Computed values

A Zr-for-Nb substitution (ZrNb) in B-Nb2O5 [C2/c] was studied in DD-RSH-CAM (remark: a charge may not be stable; this method missed its lab check on levels), where its classical barrier to nonradiative capture (electron capture at charge 0) equals 0.33 eV.